Q: What does HSE06 on r2SCAN geometries give for a Ga atom (bonded to 4 O; 3.20 Å from the defect) at an O vacancy holding one H (charge +1; as H on metal; the missing O was bonded to 1 In and 2 Ga; nearest metals Ga at 2.1 Å, In at 2.5 Å, Ga at 2.6 Å, Ga at 3.2 Å and Ga at 3.4 Å) in amorphous 1:4:1 indium-gallium-zinc oxide (remark: such values missed their lab check; a learned potential made the glass)?
A: The C_Q(⁷¹Ga) is -10.9 MHz.

Task: estimate the DFT (r2SCAN) result for a Ga atom (bonded to 6 O; 3.33 Å from the defect) at interstitial H (charge +1; as a hydroxyl; nearest metals Ga at 2.4 Å, In at 2.6 Å, In at 2.6 Å, In at 2.7 Å and In at 2.9 Å) in amorphous oxide of In and Ga in the atomic ratio 1:1 (remark: such values missed their lab check; a learned potential made the glass).
Answer: C_Q(⁷¹Ga) 18.9 MHz and EFG tensor asymmetry 0.42

Q: What does HSE06 on r2SCAN geometries give for a Ga atom (bonded to 4 O; to 5 O without the defect; 3.85 Å from the defect) at interstitial H (charge -1; as H on metal; nearest metals Ga at 1.5 Å, Zn at 2.0 Å, Ga at 3.0 Å, Ga at 3.3 Å and Ga at 3.3 Å) in amorphous oxide of Ga and Zn in the atomic ratio 5:1 (remark: such values missed their lab check; a learned potential made the glass; usually not the lowest form at this charge; includes a lasting rearrangement of the glass)?
A: The C_Q(⁷¹Ga) is 29.4 MHz.

Task: estimate the LAK on r2SCAN geometries result for a Ga atom (bonded to 4 O; 3.55 Å from the defect) at interstitial H (charge -1; as H on metal; nearest metals Zn at 1.6 Å, Ga at 1.8 Å, Ga at 2.6 Å, Ga at 3.2 Å and In at 3.2 Å) in amorphous 1:2:1 indium-gallium-zinc oxide (remark: such values missed their lab check; a learned potential made the glass; usually not the lowest form at this charge; includes a lasting rearrangement of the glass; the sign means little, as η is near 1).
Answer: C_Q(⁷¹Ga) -10.8 MHz

Q: What does DFT (r2SCAN) give for a Ga atom (neighbours O at 1.83, 1.94 and 1.95 Å; H at 1.55 Å; nearest metal Ga at 3.09 Å; 1.55 Å from the defect) at interstitial H (charge -1; as H on metal; nearest metals Ga at 1.6 Å, Ga at 1.9 Å, Zn at 3.1 Å, In at 3.1 Å and Ga at 3.4 Å) in amorphous 2:1:2 indium-gallium-zinc oxide (remark: such values missed their lab check; a learned potential made the glass; usually not the lowest form at this charge; includes a lasting rearrangement of the glass)?
A: The C_Q(⁷¹Ga) is 22.7 MHz and the EFG tensor asymmetry is 0.89.

Q: What does DFT (r2SCAN) give for a Ga atom (bonded to 4 O; 3.21 Å from the defect) at an O vacancy (charge 0; the missing O was bonded to 1 In and 2 Ga; nearest metals In at 1.5 Å, Ga at 1.9 Å, In at 3.2 Å, Ga at 3.2 Å and Ga at 3.4 Å) in amorphous oxide of In and Ga in the atomic ratio 2:1 (remark: such values missed their lab check; a learned potential made the glass; includes a lasting rearrangement of the glass)?
A: The C_Q(⁷¹Ga) is 17.0 MHz and the EFG tensor asymmetry is 0.82.

Q: What does LAK on r2SCAN geometries give for a Ga atom (bonded to 4 O at 1.81 to 1.89 Å) in non-crystalline Ga2O3 (defect-free, quenched sample 6) (remark: such values missed their lab check; a learned potential made the glass)?
A: The C_Q(⁷¹Ga) is -19.0 MHz.

Task: estimate the DFT (r2SCAN) result for a Ga atom (bonded to 5 O; 3.41 Å from the defect) at an O vacancy with two H 3.5 and 4.1 Å away (charge 0; as two H on metals; the missing O was bonded to 1 In and 2 Ga; the metals nearest to the vacant site are Ga at 2.0 Å, In at 2.0 Å, Ga at 2.3 Å, In at 3.0 Å and In at 3.5 Å) in amorphous oxide of In and Ga in the atomic ratio 1:2 (remark: such values missed their lab check; a learned potential made the glass).
Answer: C_Q(⁷¹Ga) -15.0 MHz and EFG tensor asymmetry 0.49

Q: What does LAK on r2SCAN geometries give for a Ga atom (bonded to 4 O at 1.83 to 1.92 Å) (the higher in coupling of 2 such) in amorphous oxide of Ga and Zn in the atomic ratio 1:1 (defect-free, quenched sample 5) (remark: such values missed their lab check; a learned potential made the glass)?
A: The C_Q(⁷¹Ga) is 24.0 MHz.

Q: What does LAK on r2SCAN geometries give for a Ga atom (bonded to 4 O; 3.73 Å from the defect) at an O vacancy holding one H (charge +1; as H on metal; the missing O was bonded to 1 Ga and 3 Zn; nearest metals Ga at 1.7 Å, Zn at 2.0 Å, Zn at 2.1 Å, Zn at 2.6 Å and Zn at 3.4 Å) in amorphous 1:3:6 indium-gallium-zinc oxide (remark: such values missed their lab check; a learned potential made the glass)?
A: The C_Q(⁷¹Ga) is 19.3 MHz.

Task: estimate the HSE06 on r2SCAN geometries result for a Ga atom (bonded to 4 O; 2.46 Å from the defect) at interstitial H (charge -1; as a hydroxyl; nearest metals Ga at 2.5 Å, Zn at 2.5 Å, Zn at 2.5 Å, Zn at 2.6 Å and Ga at 2.7 Å) in amorphous oxide of Ga and Zn in the atomic ratio 2:1 (remark: such values missed their lab check; a learned potential made the glass; metals trap two of the electrons; includes a lasting rearrangement of the glass; the sign means little, as η is near 1).
Answer: C_Q(⁷¹Ga) -12.4 MHz

Q: What does LAK on r2SCAN geometries give for a Ga atom (bonded to 4 O; 2.27 Å from the defect) at interstitial H (charge -1; as H on metal; nearest metals Ga at 1.5 Å, Ga at 2.3 Å, Ga at 2.9 Å, Ga at 3.3 Å and In at 3.4 Å) in amorphous oxide of In and Ga in the atomic ratio 1:5 (remark: such values missed their lab check; a learned potential made the glass; usually not the lowest form at this charge)?
A: The C_Q(⁷¹Ga) is -19.9 MHz.

Q: What does LAK on r2SCAN geometries give for a Ga atom (bonded to 4 O; 3.13 Å from the defect) at an O vacancy (charge +2; the missing O was bonded to 1 Ga and 2 Zn; nearest metals Zn at 2.2 Å, Zn at 2.3 Å, Ga at 2.7 Å, Ga at 3.1 Å and Zn at 3.3 Å) in amorphous oxide of Ga and Zn in the atomic ratio 1:5 (remark: such values missed their lab check; a learned potential made the glass; includes a lasting rearrangement of the glass)?
A: The C_Q(⁷¹Ga) is -10.2 MHz.

Q: What does r2SCAN with semicore states give for a Ga atom (bonded to 4 O at 1.83 to 1.92 Å) in amorphous In-Ga oxide (In:Ga = 3:1) (defect-free, quenched sample 6) (remark: such values missed their lab check; a learned potential made the glass)?
A: The C_Q(⁷¹Ga) is 16.4 MHz.

Task: estimate the LAK on r2SCAN geometries result for a Ga atom (bonded to 4 O; 3.27 Å from the defect) at interstitial H (charge +1; as a hydroxyl; nearest metals Zn at 2.4 Å, Ga at 2.4 Å, Zn at 2.6 Å, In at 2.7 Å and Ga at 3.3 Å) in amorphous 1:1:4 indium-gallium-zinc oxide (remark: such values missed their lab check; a learned potential made the glass; includes a lasting rearrangement of the glass).
Answer: C_Q(⁷¹Ga) 6.7 MHz

Q: What does r2SCAN with semicore states give for a Ga atom (bonded to 4 O at 1.86 to 1.91 Å) in amorphous 2:3:1 indium-gallium-zinc oxide (defect-free, quenched sample 8) (remark: such values missed their lab check; a learned potential made the glass)?
A: The C_Q(⁷¹Ga) is -12.1 MHz.